Calculated properties

compound & space group & functional & calculated band gap [eV] \\
\hline
half-Heusler MgAgAs & - & HSEsol & 0.13 \\
AgAuHgP$_2$ & Cmcm, orthorhombic & HSE & 0.00 \\
K$_3$Rh$_5$Te$_{10}$ & C2/m, monoclinic & r²SCAN & 0.00 \\
TlSnSbSe$_3$ & C2/m, monoclinic & HSE & 0.68 \\